DFT results

Within HSE06 ΔSCF on r2SCAN+rVV10 geometries, a surface Zr atom (bonded to 6 O, and to I of the adsorbate; 1.7 Å below the adsorbate-free surface's top heavy atom) beside reacted HI (split into I (on Zr) and H (on O)) on surface-hydroxylated m-ZrO$_2$($\bar{1}$11) (4.5 OH_br/nm²) (areal coverage of 0.75 per square nanometer) (remark: its lab check passed, but had no case like this; its calibration, in a metal, may not carry over; other products may be lower; less sure for a transition metal in a compound) is found to have a BE(Zr 3d5/2) relative to E$_{vac}$ of the surface prior to adsorption (single-line experimental calibration) of 186.16 eV.